DFT results

Task: estimate the PBEsol + Kubo-Greenwood result for Al lattice sites left vacant at random in Ni5Al3 (Cmmm) (Al-site fraction 17%, overall site fraction 6.2/100, no phonons, direction-averaged) (remark: not checked against measurements; the extrapolation to zero broadening is over 20% unsure).
Answer: residual resistivity 75.5 μΩ cm and residual resistivity per defect concentration 12 μΩ cm per % of sites